Simulation summary

Q: What does DFT (r2SCAN) give for lithium aluminum diselenide (Pna2₁) (at a temperature of 600 K)?
A: The frequency below which heat is carried in 100 nm grains (50%) is 47 cm-1 and the frequency below which heat is carried in 100 nm grains (90%) is 112 cm-1.

Task: estimate the r2SCAN+rVV10 result for Sr2CaP4 (Fdd2) (at 600 K).
Answer: frequency below which heat is carried in 100 nm grains (50%) 48 cm-1 and frequency below which heat is carried in 100 nm grains (90%) 114 cm-1

Q: What does r2SCAN+U give for Ca2 Ni1 O6 Pt1 (P2₁/c) (at a temperature of 600 K)?
A: The frequency below which heat is carried in 100 nm grains (50%) is 70 cm-1 and the frequency below which heat is carried in 100 nm grains (90%) is 222 cm-1.

Q: What does DFT (r2SCAN) give for Ba1 O5 Pr2 Zn1 (I4/mcm) (at a temperature of 300 K)?
A: The frequency below which heat is carried in 100 nm grains (50%) is 73 cm-1 and the frequency below which heat is carried in 100 nm grains (90%) is 243 cm-1.

Q: What does r2SCAN+U+rVV10 give for VCl3 (P-1) (at 600 K)?
A: The frequency below which heat is carried in 100 nm grains (50%) is 58 cm-1 and the frequency below which heat is carried in 100 nm grains (90%) is 145 cm-1.

Q: What does DFT (r2SCAN) give for Ca1 N4 Zn1 Zr2 (Cmcm) (at a temperature of 300 K)?
A: The frequency below which heat is carried in 100 nm grains (50%) is 143 cm-1 and the frequency below which heat is carried in 100 nm grains (90%) is 374 cm-1.

Q: What does r2SCAN+U give for O6 Sr1 W2 (C2/m) (at a temperature of 600 K)?
A: The frequency below which heat is carried in 100 nm grains (50%) is 60 cm-1 and the frequency below which heat is carried in 100 nm grains (90%) is 323 cm-1.

Q: What does r2SCAN+U give for Cr3 Cu1 O8 (C2/m) (at a temperature of 300 K)?
A: The frequency below which heat is carried in 100 nm grains (50%) is 99 cm-1 and the frequency below which heat is carried in 100 nm grains (90%) is 316 cm-1.